{"compound": "AlCl on Mo(110)", "method": "detailed balance with unit sticking on optB88-vdW//rev-vdW-DF2", "remark": "the same calculation in rev-vdW-DF2 missed its lab check on binding energies; some starts fell apart, so it may be short-lived", "log10(kd/s⁻¹) for desorption at 200 °C": -12.0, "log10(kd/s⁻¹) for desorption at 300 °C": -7.2, "log10(kd/s⁻¹) for desorption at 400 °C": -3.9}